Simulation summary

Within r²SCAN+rVV10, V2Mo2O11 (Pmmn) is found to have a shear modulus of 45 GPa and a Young's modulus of elasticity of 110 GPa.
Se2S (C2) was studied in r²SCAN+rVV10, where its shear modulus equals 10 GPa and its Young's modulus of elasticity equals 26 GPa.
Within r²SCAN+U, La2WO6 (P212121) is found to have a shear modulus of 47 GPa and a Young's modulus of elasticity of 126 GPa.
Within r²SCAN+U, GeV2MoO10 (P-1) is found to have a shear modulus of 42 GPa and a Young's modulus of elasticity of 101 GPa.
NdEuON (P4/mmm) was studied in DFT (r2SCAN), where its shear modulus equals 86 GPa and its Young's modulus of elasticity equals 211 GPa.
Within DFT (r2SCAN), TiIrGe (F-43m) is found to have a shear modulus of 53 GPa and a Young's modulus of elasticity of 143 GPa.
copper peroxide (Pbca) was studied in r²SCAN+U+rVV10, where its shear modulus equals 58 GPa and its Young's modulus of elasticity equals 152 GPa.
GaSbSiSe2 (P63mc) was studied in r²SCAN+rVV10, where its shear modulus equals 22 GPa and its Young's modulus of elasticity equals 56 GPa.